r2SCAN ΔSCF on r2SCAN+rVV10 geometries predicts that an N atom (in a molecule with no bond to the surface; bonded to 2 N; accepting an H bond from O) of intact adsorbed benzotriazole on α-cristobalite SiO2(101) with 2.4 OSiMe3 and 2.4 OH per nm² (coverage 0.61 per nm²) (remark: not checked against measurements; one of several forms of this termination) has a core-level N 1s binding-energy shift (relative to N bonded to 2 N in gaseous benzotriazole) of -0.59 eV, an initial-state part of the N 1s shift (relative to N bonded to 2 N in gaseous benzotriazole) of 0.39 eV and a final-state (screening) part of the N 1s shift (relative to N bonded to 2 N in gaseous benzotriazole) of -0.98 eV.

r2SCAN ΔSCF on r2SCAN+rVV10 geometries predicts that an N atom (bonded to 2 C and Sn, and to Hf of the surface; one of 2 alike) of intact adsorbed Sn(NMe2)4 on HfO2(-111) (monoclinic, clean surface) (adsorbate coverage of 0.76 per nm²) (remark: not checked against measurements) has a N 1s binding energy shift with respect to N bound to 2 C and one Sn in gas-phase TDMASn of -0.22 eV, a N 1s core-electron binding-energy shift excluding final-state relaxation, relative to N coordinated by 2 C and Sn in gas-phase Sn(NMe₂)₄ of 0.91 eV and a ΔEFS(N 1s) relative to N bonded to 2 C and Sn in gaseous Sn(NMe2)4 of -1.13 eV.